Ti2BiAs (space group P63/mmc, #194) by OFR2 -> ρ 8.06 g/cc, N(EF) 0.39 per eV per atom
Bi2MoO6 (space group C2) by r²SCAN+D4 -> E_exfol 43.4 meV/Å², exfoliation energy without dispersion correction 28.9 meV/Å²
(10-1)-oriented LaSiO2N surface (space group C2/c, #15) by DFT-r2SCAN -> semilocal IP 5.94 eV, electron affinity χ from a semilocal functional 1.72 eV
LaGdUO6 (space group Imm2, #44) by DFT-r2SCAN -> ρ 8.60 g/cc, decomposition energy (negative if stable) 11 meV per atom, crystal binding energy relative to isolated atoms 7.05 eV per atom
CaTi3O5 (space group P21/m, #11) by r²SCAN+U -> magnetization M 0.00 μ_B/atom
(0001)-oriented Ti6PbC5 surface (space group P63/mmc, #194) by DFT-r2SCAN -> surface energy σ 1.23 J m-2
Li5Cd2N3 (space group R-3m, #166) by DFT-r2SCAN -> ρ 4.30 g/cc, decomposition energy (negative if stable) 109 meV per atom, crystal binding energy relative to isolated atoms 2.68 eV per atom
(010)-oriented Zr5Pd5Cu2Au8 surface (space group P2/c, #13) by DFT-r2SCAN (remark: on (010), with the saddle 0.05 eV below the gas) -> kinetic barrier to dissociative adsorption of H2 gas with the r2SCAN meta-GGA 0 eV